Computed values

stoiberite (Cu5V2O10) by r²SCAN+U -> r2SCAN+U BTE phonon MFP at 50% thermal conductivity accumulation at room temperature 5.0 nm, four-phonon contribution to the total scattering rate of heat-carrying phonons at room temperature (BTE, r2SCAN+U) 24.1 %
(110)-oriented cubic TiW3 surface (Fm-3m) by DFT-r2SCAN -> surface energy σ 3.04 J m⁻²
rhombohedral Sb8Se3 (R-3m) by r²SCAN+D4 (remark: only rough, in a semimetal) -> second-highest principal plasma energy divided by the highest 1
trigonal BiPd2Te3 (P-3m1) by r²SCAN+rVV10 -> net magnetic moment μ 0.00 μB/atom
orthorhombic Y2RhGe (Amm2) by DFT-r2SCAN -> shear modulus 32 GPa, elastic modulus 87 GPa
monoclinic Ag2CdSiTe2Se2 (C2) by r²SCAN+rVV10 -> E_form -0.29 eV atom⁻¹
tetragonal LaPd8Cu4 (I4/mmm) by DFT-r2SCAN -> incompressibility 154 GPa
trigonal K3Tl(TeO3)2 (P-3) by DFT-HSE06 -> calculated band gap 3.78 eV
tetragonal NiBe2 (I4/mmm) by DFT-r2SCAN -> net transport spin polarization along the majority-spin direction 44 %, minimum plasma frequency over all directions 6.24 eV, plasma frequency maximized over polarization directions 6.80 eV, ρ_0λ 9.1 10⁻¹⁶ Ω m², resistivity times electron mean free path along the axis where the product is smallest 8.4 10⁻¹⁶ Ω m², worst-axis ρλ product 10.8 10⁻¹⁶ Ω m²
tetragonal LiBe2GaSe4 (I-42m) by r²SCAN+rVV10 -> shear modulus 34 GPa, elastic modulus 87 GPa
Sc3CO2 (Immm) by DFT-PBEsol -> lowest principal resistivity ρ_min at room temperature (phonon scattering only) 10.90 μΩ cm, maximum-to-minimum directional resistivity ratio 1.25, phonon contribution to the electrical resistivity at 77 K (Ziman formula) 0.39 μΩ cm, phonon-limited (1/ρ)(dρ/dT) at room temperature 0.502 % per K, Drude scattering time τ at room temperature 16.7 fs, DFT-PBEsol intraband plasma frequency 4.88 eV
MgBe2N2 (P-3m1) by ensemble Monte Carlo (on r²SCAN's valleys corrected by HSE06) -> maximum electron drift velocity 2.13 10⁷ cm/s, electric field to reach 90% of the maximum electron drift velocity 830 kV/cm, Monte Carlo electron mobility along the field 260 cm²/(V s), average energy per electron in an electric field of 100 kV/cm 0.057 eV, transient electron drift velocity averaged over the initial 50 nm at 100 kV/cm 1.00 10⁷ cm/s, electron v_d (100 kV/cm) 1.06 10⁷ cm/s